Task: estimate the r2SCAN on a learned potential's geometries result for a single Br atom inserted into amorphous Ru50Ta50 (averaged over the simulated samples) (remark: a learned potential made the glass; too high, as those sites weren't relaxed in DFT).
Answer: median energy of its other sites above the most stable 2.31 eV